## ClLaO3Se [No. 11]
r2SCAN results
low-frequency dielectric constant: 8.7

## InGa2AlSb4 [Cm]
r2SCAN results
remark: doubtful
low-frequency dielectric constant: 15.5

## GaN [No. 160], -1.6% (0001) biaxial strain
r2SCAN results
low-frequency dielectric constant: 9.6
experimental value: unstrained GaN (wurtzite, P63mc): static permittivity 9

## AgBr2Cl4Fr2Y [No. 139]
r2SCAN results
low-frequency dielectric constant: 9.2

## Ca2S4Th [No. 65]
r2SCAN results
low-frequency dielectric constant: 11.1

## Ba2CdTeO6 [R-3], +1.2% biaxial strain in the (0001) plane
r2SCAN+D3(BJ)-ATM results
low-frequency dielectric constant: 16.9

## AlCaGaS2Se2 [No. 4], -1.6% (010) biaxial strain
PBEsol results
low-frequency dielectric constant: 10.3

## LuCoH6 [R-3m], +2.25% biaxial strain in the (0001) plane
PBEsol results
low-frequency dielectric constant: 72.2

## RbLaTl2Br6 [R3]
PBEsol results
low-frequency dielectric constant: 8.7

## Sr4AsBiO [I4mm], on the lattice of Sr4SbBiO
PBEsol results
remark: doubtful
low-frequency dielectric constant: 25.1

## CsFH2Mg [No. 123]
r2SCAN results
low-frequency dielectric constant: 11.7

## BaCCsFO3 [No. 187]
PBEsol results
low-frequency dielectric constant: 9.0